Mo (110), bare, reaction MoOCl4 → MoOCl3* + Cl* at a full inhibitor layer of bis(dimethylamino)dimethylsilane (bound by SiMe2(NMe2)2 → SiC6H17N2* + ½ H2; 2.0 per nm²), lateral cell area: 1.54 nm²; rev-vdW-DF2//r²SCAN+rVV10 (remark: not checked against measurements; a product has no bond to the surface, and might desorb; the inhibitors move aside, over an unknown barrier); reaction energy from the separated reactants to the adsorbed products: -2.84 eV
CH2CHO* + O* → CH2CO* + OH* step on the (0001) surface of Ru; RPBE//rev-vdW-DF2 (remark: not checked against measurements); energy of reaction with all species adsorbed separately: 0.34 eV
the reaction CH2CHCHCH2O* → CH2CHCHCHO* + H* on Ir(211); RPBE//rev-vdW-DF2 (remark: not checked against measurements); energy of reaction with all species adsorbed separately: -0.59 eV
H–Si(110) (every top-layer Si singly H-terminated), reaction Si-H* + MoO2Cl2 → Si-Cl* + MoHO2Cl, lateral cell area: 1.25 nm²; r²SCAN+rVV10 (remark: not checked against measurements); reaction energy from the separated reactants to the adsorbed products: 0.17 eV; energy of the separated products relative to the separated reactants: 0.56 eV; energy cost of desorbing the volatile by-product: 0.39 eV
amorphous SiO2 with 4.1 OH/nm², reaction O-H* + Ru(tmm)(CO)3 → O-Ru(CO)3(tmm·H)* (Ru(tmm)(CO)3 = tricarbonyl(trimethylenemethane)ruthenium) at a full inhibitor layer of benzotriazole (bound by benzotriazole + OH* → C6H4N3* + H2O; 2.1 per nm²), less one molecule per cell,, lateral cell area: 1.45 nm²; rev-vdW-DF2//r²SCAN+rVV10 (remark: not checked against measurements; one patch of a glass that a learned potential made; the reference layer relaxed to a lower form; the slab has a lower form); reaction energy from the separated reactants to the adsorbed products: -0.60 eV
hydrogen-passivated (2×1) reconstruction of the silicon (001) surface, outside the reaction site, reaction Cl* + H* → HCl(g) (recombinative desorption) at facing atoms of two dimer rows (Si-Cl and Ge-H), 2.36 nm² slab cell; RPBE//r²SCAN+rVV10 (remark: not checked against measurements; a state with two lone dangling bonds may have a lower, spin-polarized form); energy of reaction to the separated products: 2.46 eV
Cu (111), bare, reaction RuO4 → RuO4* (between the inhibitors) at a full inhibitor layer of butanoic acid (bound by nPrCOOH → C4H7O2* + ½ H2; 6.1 per nm²), lateral cell area: 1.48 nm²; optB88-vdW//r²SCAN+rVV10 (remark: not checked against measurements; the inhibitors move aside, over an unknown barrier); reaction energy from the separated reactants to the adsorbed products: -1.15 eV
the reaction CH3CH2OH* + Cl* → CH3CH2O* + HCl* on W(110); RPBE//rev-vdW-DF2 (remark: not checked against measurements); energy of reaction with all species adsorbed separately: 0.93 eV
dissociation of adsorbed C2H5 into adsorbed CH3CH and H on Ni(111); r²SCAN+rVV10//rev-vdW-DF2 (remark: not checked against measurements); energy of reaction with all species adsorbed separately: -0.15 eV
splitting of chemisorbed AlCl2I into adsorbed AlCl2 and an iodine adatom on Al-terminated θ-CuAl2(001); r²SCAN+rVV10//rev-vdW-DF2 (remark: this method puts whole depositions too far uphill); energy of reaction with all species adsorbed separately: -0.12 eV
AlN(0001) face with θ_OH = 3/4 and θ_H2O = 1/4 on the topmost Al sites, etch step *Al + *OH + HF(g) + NH3(g) → *Al-F + H2O(g) + NH3(g) (HF turning OH into H2O, with NH3 as the proton's relay), periodic slab with a lateral area of 1.00 nm²; RPBE//r²SCAN+rVV10 (remark: not checked against measurements; the polar slab has an unscreened field; the surface is metastable, as it has a lower form); overall reaction energy at the best site identified (reactants and products both separated): -0.63 eV
SiCl3CH3* → SiCl2CH3* + Cl* on Ni/Si-terminated NiSi(111); optB88-vdW//rev-vdW-DF2 (remark: not checked against measurements); energy of reaction with all species adsorbed separately: -1.36 eV
H atom transfer from adsorbed CHOH to the Si-terminated CoSi2(111) surface, leaving HCO*; r²SCAN+rVV10//rev-vdW-DF2 (remark: not checked against measurements); energy of reaction with all species adsorbed separately: -0.61 eV
clean TiN (100) facet, reaction RuCp2 → C10H9Ru* + H* (by C-H scission, on the surface's metal atoms; RuCp2 = bis(cyclopentadienyl)ruthenium) at a full inhibitor layer of pyridine (bound by pyridine → C5H4N* + ½ H2; 4.5 per nm²), less one molecule per cell,, lateral cell area: 1.78 nm²; optB88-vdW//r²SCAN+rVV10 (remark: not checked against measurements; other bonds change too; the inhibitors move aside, over an unknown barrier); reaction energy from the separated reactants to the adsorbed products: 1.26 eV
amorphous WO3 slab with a surface OH density of 4.1 per nm², modeling the native oxide on tungsten, reaction RuCp2 → Ru(C5H5)* + C5H5* (RuCp2 = bis(cyclopentadienyl)ruthenium), lateral cell area: 1.46 nm²; r²SCAN+rVV10 (remark: not checked against measurements; one patch of a glass that a learned potential made); reaction energy from the separated reactants to the adsorbed products: 1.75 eV
CF3C(O)O* dissociation into CF3* and CO2* on Rh(111); optB88-vdW//rev-vdW-DF2 (remark: not checked against measurements); energy of reaction with all species adsorbed separately: 0.10 eV